Simulation summary

At the r²SCAN level, As1 In4 N1 P2 (P3m1, trigonal) (on the lattice of In4NP2Sb) (remark: without LO-TO splitting) shows a top zone-centre optical mode of 482 cm-1. At the r²SCAN level, silver copper chloride (Ag3CuCl4) (I-42m, tetragonal) (+3.6% biaxial strain in the (100) plane) (remark: without LO-TO splitting) shows a top zone-centre optical mode of 232 cm-1. According to r²SCAN, B1 Cu2 Ga1 Te4 (I-4, tetragonal) (-1% uniaxial strain along [100]) (remark: doubtful) has a static εr of 13. According to r²SCAN, SrNb2S6 (C2/m) has a lowest q = 0 optical phonon frequency ν_opt (minus sign if imaginary) of 59.66 cm-1, an average high-frequency dielectric constant of 7.900 and a direction-averaged n(0) of 2.811. According to PBEsol, C1 Cs1 F1 O3 Sr1 (P-6m2, hexagonal) has a formation energy per atom of -2.5 eV atom⁻¹. According to HSE06, indium gallium antimonide (In3GaSb4) (P-43m, cubic) has a calculated band gap of 0.3 eV. At the PBEsol+DMFT level, zirconium cobalt nickel silicide (ZrCoNiSi2) (I-4m2, tetragonal) (+2% uniaxial strain along [001], other dimensions held) shows a long-time d-shell moment in the paramagnet (maximum over sites) of 0.390 Bohr magnetons, a max. d-shell μ_inst of 1.388 Bohr magnetons and a ratio of the quasiparticle effective mass to the band mass of 1.473. At the PET-OMat-S (machine-learned potential) level, Cu2 Mg1 Si1 Te4 (I-42m, tetragonal) shows an elastic stiffness c44 of 28.21 GPa, a ν_VRH of 0.321, a polycrystalline longitudinal elastic wave velocity vl of 3.831 km s⁻¹, an aggregate shear-wave velocity VS of 1.968 km s⁻¹ and an elastic-constant Debye temperature TD of 215.2 K. According to HISS, Ag1 As1 Cu1 O4 (I-4, tetragonal) (remark: doubtful: it relaxed to a cell whose proportions differ from the given one's by over 8%) has a lowest q = 0 optical phonon frequency ν_opt (minus sign if imaginary) of 73.01 cm-1. According to r²SCAN, K2HfNbO6 (Fm-3m) has a formation energy per atom of -2.8 eV atom⁻¹. At the r²SCAN level, InFeBr6 (P-1) shows a total magnetic moment per atom of 0.0 μ_B/atom. At the r²SCAN level, cesium potassium palladium oxide (CsKPdO2) (C2/m, monoclinic) (on the lattice of KRbPdO2) shows an average nearest-neighbour interatomic distance of 2.364 Å and a mean bond length between the Cs site and its 17 nearest neighbours of 3.238 Å.